Calculated properties

With hybrid DFT (HSE06), we obtain for Cl on O's site in brannerite-type ZnV2O6 in C2/m (site 4i at 0.35 0 0.89) an ε(1+/0) − Ev of 2.11 eV and an Ec − ε(1+/0) of 1.88 eV. Calculations on the Li_Zn defect in MgZnO2 in No. 26 with r2SCAN with HSE06 band edges (remark: further charges may be stable) yield an ε(0/1-) − Ev of 1.21 eV and an Ec − ε(0/1-) of 2.65 eV.